Crystal	Space group	System	Functional	Result
Bi2AuMg6	P-62m, hexagonal	-	DFT (PBEsol)	density of states within about 0.4 eV of the Fermi level 0.269 states/eV per atom
SrMgRh4	F-43m	Cu substituting for Rh, 25% Cu	DFT (PBEsol)	density of states within about 0.4 eV of the Fermi level 0.952 states/eV per atom
MoW2ZrN2	P4mm, tetragonal	-	optB88-vdW	density of states within about 0.4 eV of the Fermi level 0.636 states/eV per atom
Ta2W2Mo3P7	P3m1	Fe substituting for W (site 1 of 2), 1 in 8	HSE06 hybrid DFT	density of states within about 0.4 eV of the Fermi level 0.265 states/eV per atom; spin polarisation near the Fermi level -3.12 %; net spin moment of the cell 2.965 μB; largest spin moment on one atom 2.873 μB